Simulation summary

Within r2SCAN+rVV10, ZrTlCsBr6 in R3 (remark: doubtful: the cell and its end members may not have kept one structure) is found to have an enthalpy of mixing ΔH_mix from the R-3 end members Tl2ZrBr6 and Cs2ZrBr6 of 7.992 meV/atom.